triclinic PdIr2F9 (P-1, triclinic) / DFT (r2SCAN) / cell volume per atom: 12.7 Å³ per atom
orthorhombic HfTiO4 (hafnium titanate) (P2_12_12, orthorhombic), temperature: 300, mass of: Ti, mass: 148.6 / Boltzmann equation in r2SCAN, with Ti's mass set to 148.6 / orientation-averaged phonon thermal conductivity at 300 K from the Boltzmann transport equation using r²SCAN and a modified mass for one element: 4.81 W m⁻¹ K⁻¹ / phonon thermal conductivity κph in the highest-κ direction at 300 K, from the Boltzmann equation with r2SCAN and a modified mass for one element: 5.56 W m⁻¹ K⁻¹ / minimum over directions of the lattice thermal conductivity κl at 300 K from r2SCAN Boltzmann transport with mass substitution on one element: 3.64 W m⁻¹ K⁻¹ / lattice thermal conductivity anisotropy κ_max/κ_min at 300 K with one element's mass changed (BTE, r2SCAN): 1.53 / isotopically pure average lattice thermal conductivity at 300 K (r2SCAN, BTE, one element's mass changed): 4.83 W m⁻¹ K⁻¹ / mean phonon Γ/ω at 300 K (r2SCAN BTE, atomic mass of one species altered): 2.90 %
orthorhombic Rb4PbP2Se8 (Ibam, orthorhombic) / r2SCAN+rVV10 / magnetic moment per atom: 0.00 Bohr magnetons per atom
tetragonal SrCu2O2 (I4_1/amd, tetragonal) / r2SCANh / theoretical smallest valence-to-conduction band separation at the same k-point: 2.91 eV / theoretical Eg^SOC: 2.87 eV / crystal density: 5.63 g cm⁻³ / formation energy with respect to competing phases: 18 meV atom⁻¹; vs lab value: band gap = 3.2 eV (p-type), band gap = 3.3 eV (tetragonal, direct), density = 5.51 g/cm³ (single crystal, direct density measurement)
hexagonal LiSiB (P6_3mc, hexagonal) / DFT (r2SCAN) / formation energy per atom: -0.11 eV per atom
tetragonal MgBeTe2 (I-42d, tetragonal), temperature: 300, mass of: Mg, mass: 9.0 / Boltzmann equation in r2SCAN, with Mg's mass set to 9 / wave-like tunneling fraction of the lattice thermal conductivity at 300 K from the Boltzmann transport equation in r2SCAN with the mass of one element altered: 0.83 % / four-phonon scattering fraction for heat-carrying modes at 300 K from the Boltzmann transport equation with r2SCAN and an altered atomic mass for one element: 7.9 % / κ-weighted median phonon MFP at 300 K with mass substitution on one element (Boltzmann transport, r2SCAN meta-GGA): 148.1 nm / a-axis lattice thermal conductivity κ_lat at 300 K with mass substitution on one element (r2SCAN, phonon BTE): 16.77 W m⁻¹ K⁻¹ / b-direction κph at 300 K from the Peierls–Boltzmann equation at the r²SCAN level, with one element assigned a different atomic mass: 16.77 W m⁻¹ K⁻¹ / phonon thermal conductivity in the c direction at 300 K from the BTE with r2SCAN force constants and one element assigned a different mass: 15.74 W m⁻¹ K⁻¹
Ta12WO33 (C2), (20-1) surface / r2SCAN+rVV10 (remark: may be polar) / γ_surf: 1.40 J m-2
orthorhombic AuInTe2 (Ibam, orthorhombic) / r2SCAN+rVV10 / theoretical smallest valence-to-conduction band separation at the same k-point: 0.86 eV
monoclinic GaAl3N4 (Pm, monoclinic) / DFT (r2SCAN) / crystal density: 4.03 g cm⁻³ / formation energy with respect to competing phases: 4 meV atom⁻¹ / E_coh: 5.48 eV per atom
rhombohedral MgHfO3 (magnesium hafnate) (R3c, rhombohedral), (10-14) facet / DFT (r2SCAN) (remark: may be polar) / γ_surf: 1.92 J m-2
L12 Pt3Sn (Pm-3m, cubic) / r2SCAN+rVV10, calibrated / IS (119Sn): 1.38 mm/s
cubic MgHg3Te4 (P-43m, cubic) / r2SCAN+rVV10 / magnetic moment per atom: 0.00 Bohr magnetons per atom
trigonal RbY(SeO4)2 (P-3m1, trigonal) / r2SCAN+rVV10 / cell volume per atom: 18.0 Å³ per atom
scheelite-type CaMoO4 (I41/a), (114) surface / DFT (r2SCAN) / γ_surf: 0.65 J m-2
monoclinic AgAuO2 (P2_1/c, monoclinic) / DFT (r2SCAN) / crystal density: 9.67 g cm⁻³ / formation energy with respect to competing phases: -45 meV atom⁻¹ / E_coh: 3.22 eV per atom
rhombohedral Cs10Mo6N15 (R-3c, rhombohedral) / Boltzmann equation in r2SCAN / relative coherence contribution to the lattice thermal conductivity at 300 K (BTE, r2SCAN): 42.18 % / r2SCAN average phonon linewidth-to-frequency ratio at 300 K: 4.2 %
CaAgAs (P-62m) / Boltzmann equation in r2SCAN / relative coherence contribution to the lattice thermal conductivity at 300 K (BTE, r2SCAN): 9.00 % / r2SCAN average phonon linewidth-to-frequency ratio at 300 K: 2.9 %
Nb2OsH2 (I4/mmm) / DFT (r2SCAN) / formation energy per atom: -0.28 eV per atom
monoclinic MnVO4 (C2/c, monoclinic) / r2SCAN+U / bulk modulus B0: 75 GPa
orthorhombic Lu2Co2Zn (Cmmm, orthorhombic) / DFT (r2SCAN) / crystal density: 9.72 g cm⁻³ / formation energy with respect to competing phases: 69 meV atom⁻¹ / E_coh: 4.13 eV per atom / total DOS at the Fermi energy: 0.47 per eV per atom
tetragonal Cu2InGaTe4 (I-4, tetragonal) / HSE06 with spin-orbit coupling, on the junction's k-mesh / theoretical junction material's electronic gap including spin–orbit effects: 0.90 eV
La3CSb (Cmcm), (131) surface / DFT (r2SCAN) / work function φ: 2.52 eV
CaSn2O3 (Pnma), start: r²SCAN / G0W0@r2SCAN / minimum direct G0W0 band gap (r2SCAN starting point): 2.64 eV / difference between the direct and fundamental band gaps (G0W0 from r2SCAN): 0.10 eV
NiTiF6 (R-3) / DFT (r2SCAN) / modulus of rigidity: 34 GPa / elastic modulus (E): 69 GPa
monoclinic Sc3ZrN3 (C2/m, monoclinic) / DFT (r2SCAN) / crystal density: 4.74 g cm⁻³ / E_coh: 6.43 eV per atom / total DOS at the Fermi energy: 0.312 per eV per atom
Mg2Al2S5 (P-3m1) / HSE06+D3 / lattice thermal conductivity along the a axis at 300 K from the Boltzmann transport equation with HSE06: 16.81 W m⁻¹ K⁻¹ / lattice contribution to the thermal conductivity along b at 300 K (Boltzmann transport, HSE06 hybrid functional): 16.81 W m⁻¹ K⁻¹ / BTE-predicted c-direction phonon thermal conductivity κph at 300 K in HSE06: 2.20 W m⁻¹ K⁻¹ / relative contribution of four-phonon processes to the scattering of heat-carrying modes at 300 K, from the Boltzmann transport equation with HSE06: 6.0 % / highest principal lattice thermal conductivity at 300 K from the Peierls–Boltzmann equation with the HSE06 hybrid functional: 16.81 W m⁻¹ K⁻¹ / phonon MFP at 50% of cumulative κL at 300 K from the HSE06 Boltzmann transport equation: 32.5 nm
tetragonal AgIn3As2S2 (P-4m2, tetragonal) / r2SCAN+rVV10 / crystal density: 5.29 g cm⁻³ / formation energy with respect to competing phases: 42 meV atom⁻¹ / E_coh: 3.36 eV per atom
trigonal Sr5Bi2Te2S6 (P-3m1, trigonal) / DFT (r2SCAN) / theoretical E_gap: 1.54 eV
KLiTe (P4/nmm), (001) surface / DFT (r2SCAN) / γ_surf: 0.16 J m-2
Ba4P2O (P21/c) / DFT (r2SCAN) / formation energy per atom: -1.69 eV per atom
orthorhombic ScGe2 (scandium digermanide) (Cmcm, orthorhombic) / DFT-LDA / cell volume per atom: 17.2 Å³ per atom
tetragonal Cu2AlBS4 (I-4, tetragonal) / DFT (r2SCAN) / magnetic moment per atom: 0.00 Bohr magnetons per atom